{"compound": "a-Al₂O₃ (7.2 OH/nm²)", "system": "reaction O-H* + MoCl5 → O-MoCl4* + HCl at a full inhibitor layer of bis(dimethylamino)dimethylsilane (bound by SiMe2(NMe2)2 + H* → SiC4H12N* + C2H7N; 1.8 per nm²), lateral cell area: 1.11 nm²", "method": "HSE06-D3(BJ)//r2SCAN+rVV10", "remark": "not checked against measurements; one patch of a glass that a learned potential made; the slab has a lower form", "reaction energy before product desorption, relative to the separated reactants [eV]": -1.28, "reaction energy between isolated reactants and isolated products [eV]": -1.41}
{"compound": "Heusler ScCu₂In", "method": "RPBE", "remark": "not checked against measurements", "combined area of the spin-up and spin-down Fermi surfaces [Å⁻²]": 22.3, "⟨vF⟩ [×10⁵ m/s]": 6.37, "electronic density of states at the Fermi energy, N(EF) [states/(eV atom)]": 0.425}
{"compound": "gas-phase reaction Si(OMe)3(OtBu) → Si(OMe)2(OtBu) + OMe", "method": "a collision-limit estimate on PBE0-D3(BJ)", "remark": "not checked against measurements", "log10 of the upper limit to the high-pressure-limit rate constant (s⁻¹) at 200 °C": -34.1, "log10 of the upper limit to the high-pressure-limit rate constant (s⁻¹) at 300 °C": -24.7, "log10 of the upper limit to the high-pressure-limit rate constant (s⁻¹) at 400 °C": -18.1}
{"compound": "amorphous indium-zinc oxide (1:2 In:Zn)", "system": "In atom (neighbours O at 2.08, 2.08, 2.15, 2.18 and 2.23 Å; nearest metal Zn at 3.10 Å; 4.15 Å from the defect) at an O vacancy (charge +1; the missing O was bonded to 2 In and 2 Zn; nearest metals In at 1.7 Å, Zn at 2.2 Å, Zn at 2.5 Å, In at 2.6 Å and Zn at 2.9 Å)", "method": "HSE06 on r2SCAN geometries", "remark": "not checked against measurements; a learned potential made the glass; it may ionize in a larger cell; this method's Ga and In couplings were 30 to 70% too small in two measured radicals; the isotropic part lacks core polarization; this form is never the stable one in HSE06", "¹¹⁵In isotropic hyperfine coupling constant [MHz]": 54.9, "¹¹⁵In hyperfine coupling tensor principal component (smallest in magnitude) [MHz]": 52.3, "A_mid(¹¹⁵In) (hyperfine principal value of intermediate magnitude) [MHz]": 52.9, "A_max(¹¹⁵In) (hyperfine principal value of largest magnitude) [MHz]": 59.3}